compound & space group & case & method & result \\
\hline
Ga$_{4}$PAsSb$_{2}$ & Amm2 & neutral P self-interstitial ($\mathrm{P_{i}}$), 32 atoms per supercell & r2SCAN meta-GGA & theoretical gap between filled and empty levels 0.045 eV \\
MgSc$_{2}$Fe & P4/mmm & - & HSE06 hybrid DFT & density of states within about 0.2 eV of the Fermi level 0.159 states/eV per atom \\
La2Pt3MnSi4 & P-4m2 & - & DFT (PBEsol) & net moment 0.26 μB per atom \\
CaCuZnAl & R3m & neutral Ca on the Al site ($\mathrm{Ca_{Al}}$), 32 atoms per supercell, pure elements as reference & r2SCAN meta-GGA & defect formation energy 1.93 eV \\
Pt$_{7}$NiSi$_{8}$ & Pm & - & r2SCAN meta-GGA & lattice constant a 5.548 Å; lattice constant b 3.571 Å; lattice constant c 11.87 Å \\
Cu$_{2}$ZnZrSe$_{4}$ & I$\bar{4}$2m & - & r2SCAN meta-GGA & median energy of the optical transitions 3.709 eV \\
K$_{2}$MoO$_{3}$S & C2/m & neutral Mo self-interstitial ($\mathrm{Mo_{i}}$), 28 atoms per supercell & mBEEF & theoretical widest gap near the Fermi level 1.494 eV; theoretical gap between filled and empty levels 0.376 eV \\
Ti$_{2}$SnN & R3m & (11$\bar{2}$0) slab, 9.2 Å thick film & DFT (PBEsol) & density of states within about 0.2 eV of the Fermi level 0.641 states/eV per atom \\